{"formula": "Ti at the fcc Al Σ13 (510)[001] symmetric tilt boundary", "case": "solute coverage of one atom per 1.22 nm²", "xc": "RPBE", "remark": "the same calculation in r2SCAN missed its lab check; may depend on the cell's size", "solute segregation energy to the lowest-energy site from a substitutional site in bulk Al (negative if bound) [eV]": -0.12}